With LDA, we obtain for a neutral missing Si atom in willemite-II Si3N4 (Si-rich case, periodic cell with 28 atoms) (remark: doubtful: it includes the strain energy of another functional's geometry) a formation energy of 11.27 eV.

Calculations on ZrHf3Ba4S12 [#2] with r²SCAN (remark: doubtful) yield a hole mass (harmonic mean over directions) of 0.411 m_e.

With MEAM (force field), we obtain for the (111) face of L12 Pt3Ti (thickness t = 9.0 Å) a surface energy of 2.22 J/m².

Calculations on the (100) face of beta-GaLiO2 (thickness t = 8.1 Å) with PBEsol yield an electron affinity of 3.77 eV.

With PBE, we obtain for a 2D slab of Sn2TaSSe5 a work function of 5.62 eV.

Calculations on a 2D slab of Sc3BiSe2Te4 with LDA (remark: doubtful) yield an electron affinity of 5.29 eV.

With HSEsol, we obtain for a neutral Sb vacancy in Al5P3Sb2 [I-4m2] (30-atom cell) (remark: doubtful: the moment doesn't fit the electron count, so bands are partly filled on this k-mesh) a theoretical widest gap near the Fermi level of 0.548 eV, a theoretical gap between filled and empty levels of 0.000 eV, a net spin moment of the cell of 0.750 μB and a largest spin moment on one atom of 0.034 μB.

With PBE, we obtain for Al2Bi3Ga3O12 [#146] (remark: doubtful: the cell and its end members may not have kept one structure) an energy of mixing from Bi3AlO6 and Ga3AlO6 in the R3 structure of 27.57 meV/atom.

Calculations on L12 Ni3Ti [#221] with MACE-MPA-0 (machine-learned potential) yield a formation energy of -0.46 eV per atom. Experimentally, Ni3Ti (D024, P63/mmc) has a formation enthalpy of -140 kJ/mol.

With rVV10, we obtain for Sr replacing La in Pd2LaGe2 [#139] (1 out of 5) (remark: doubtful: it includes the strain energy of another functional's geometry) a substitution energy of 0.66 eV.

Calculations on the (001) surface of Ni3Sn2Sb2 [C2/m] (15.4 Å film) with PBE (remark: doubtful: it includes the strain energy of another functional's geometry) yield a surface energy of 0.59 J/m².

Calculations on the (110) face of TaMgN2 [#123] (thickness t = 4.4 Å) with r²SCAN yield a work function of 2.26 eV.

With HSE06@PBE, we obtain for the (101) face of GaTlTe2 [#140] (thickness t = 5.3 Å) an ionization energy of 5.12 eV.

With r²SCAN, we obtain for Mo3Ta3N4 [#99] (remark: doubtful: it includes the strain energy of another functional's geometry) a formation energy of -0.86 eV per atom.

Calculations on PbSi4Ge5 [I-4m2] with PBE yield a lattice constant a of 4.054 Å, a lattice constant c of 29.05 Å, a density of 4.749 g/cm³, a mean distance to the nearest neighbour of 2.469 Å and a shortest distance between two atoms of 2.438 Å.

With mBJ, we obtain for Mg3SeTe2 [#12] a theoretical widest gap near the Fermi level of 1.190 eV and a theoretical gap between filled and empty levels of 1.190 eV.

With PBE+D3(BJ), we obtain for As substituting for S (site 3 of 3) in TiMoS3Se [P3m1] (1 in 12) a substitution energy of 2.19 eV.

With LDA, we obtain for the (110) face of Al2CuRu [#123] (thickness t = 4.3 Å) a work function of 4.84 eV.

With PBEsol, we obtain for Pt2CsSe3 [#166] a formation energy of -0.65 eV per atom.

Calculations on a (010)-oriented slab of NaO2 (about 8 Å thick, with carbon in place of the outermost oxygen) with r²SCAN yield a density of states within about 0.2 eV of the Fermi level of 0.264 states/eV per atom.

Calculations on NbVO4 [I41md] with MACE-MPA-0 (machine-learned potential) (remark: without LO-TO splitting) yield a highest zone-center phonon of 781 cm⁻¹.

Calculations on a sheet of 3R-MoS2 [R3m] (2 layers) with PBE+D3(BJ) yield a cleavage energy of 0.55 J/m².

With LDA, we obtain for the (100) surface of Pd2SnGe [Pmn21] (5.3 Å film) (remark: doubtful) a density of states within about 0.2 eV of the Fermi level of 0.454 states/eV per atom.

Calculations on a (10-10)-oriented slab of GaN (about 14 Å thick, with boron in place of the outermost gallium) with PBE+D3 yield a theoretical band gap of 1.97 eV.

Calculations on a neutral missing O atom (site 1 of 6) in ZnCuO2 [#156] (48 atoms per supercell) with r²SCAN yield a mean outward shift of the defect site's first shell of neighbours of 0.384 Å and a largest shift of a host atom of 0.454 Å.

With PBE, we obtain for Mo2WReP4As4 [#1] a theoretical band gap of 0.00 eV.

Calculations on MoWO6 [#6] with rVV10 (remark: doubtful) yield an electron effective mass of 0.85 electron masses.

Calculations on a sheet of Hf3ZrS5Se3 [Pm] (1 layer) with rev-vdW-DF2 yield an electron affinity of 5.35 eV.

With LDA, we obtain for Fe replacing Ni (next to 8 Zn) in Al3Zn2Ni5 [#123] (20% Fe-doped) a density of states within about 0.4 eV of the Fermi level of 0.580 states/eV per atom, a spin polarisation near the Fermi level of -19.78 %, a net spin moment of the cell of 2.2 μB and a largest spin moment on one atom of 2.382 μB.

Calculations on the (010) surface of ZrTiSi2 [P21/m] (7.4 Å film) with r²SCAN yield a density of states within about 0.2 eV of the Fermi level of 0.528 states/eV per atom.

With rev-vdW-DF2, we obtain for a 2D slab of In2SbCl [#187] (2-layer) a cleavage energy of 0.06 J/m².

Calculations on Zn2NCl [#160] with PET-OMat-S+D3(BJ) (machine-learned potential) yield a bulk modulus of 47 GPa.